Simulation summary

Calculations on Ca substituting for Ba in BaIr2P2 (space group I4/mmm) (1 in 5) with PBEsol yield a density of states within about 0.4 eV of the Fermi energy of 0.433 states/eV per atom.
Calculations on orthorhombic AlBP$_{2}$ (space group Imm2) with r²SCAN yield a density of states within about 0.4 eV of the Fermi energy of 0.128 states/eV per atom.
Calculations on C substituting for N in ZrN (space group P-3m1) (1 in 18) with PBEsol yield a density of states within about 0.4 eV of the Fermi energy of 0.332 states/eV per atom.
Calculations on Hf6O (space group P-31c) with PBEsol yield a density of states within about 0.4 eV of the Fermi energy of 0.599 states/eV per atom.